r2SCAN run on Ag6Zn3In (space group P21/m) finished: DOS at EF = 0.26 per eV per atom
r2SCAN run on Ba2AgAu2 (space group Immm) finished: DOS at EF = 0.53 per eV per atom